[r2SCAN] SnSi3 (Pmma), -3% uniaxial strain along [001]: DOS within ~0.2 eV of EF = 0.097 states/eV per atom, strain-induced change in total energy = 6.660 meV atom⁻¹, applied uniaxial stress (σ > 0 for tension) = -2.976 GPa
[MACE-MPA-0 (machine-learned potential)] Zn2ZrO4 (C2/m): bulk modulus K = 130 GPa
[r2SCAN] YGaAl2N4 (Pmm2), +2.4% [010] uniaxial strain (remark: without LO-TO splitting): highest phonon wavenumber at q = 0 (without LO–TO splitting) = 725 cm⁻¹
[PBEsol] TiTa2Ru (Immm): bulk modulus K = 215 GPa
[HSE06] AuIrTe2 (R-3m): calculated energy gap = 0.80 eV
[HSE06] MoW3O12 (Pm), ε_biax = +1.6% in the (001) plane: lattice parameter along the a axis = 3.985 Å, b-axis lattice constant = 7.509 Å, c-axis length = 7.579 Å, calculated density = 6.147 g/cc, average nearest-neighbour interatomic distance = 1.782 Å, strain along the (001) plane normal = -1.323 %
[PBEsol] Cs4H4TeS3 (Cm), on the lattice of Rb4H4TeS3 (remark: without LO-TO splitting): highest phonon wavenumber at q = 0 (without LO–TO splitting) = 3966 cm⁻¹
[r2SCAN] HfRu2Si2 (I4/mmm), lattice fixed to that of HfNi2Si2: DOS within ~0.2 eV of EF = 0.586 states/eV per atom, Drude ħω_p (rms average over x, y and z) = 6.221 eV, in-plane Drude plasma frequency = 5.696 eV, ħω_p,c = 7.158 eV, direction-averaged ρλ = 7.947 10⁻¹⁶ Ω m², product of resistivity and electron mean free path in the ab plane = 8.771 10⁻¹⁶ Ω m²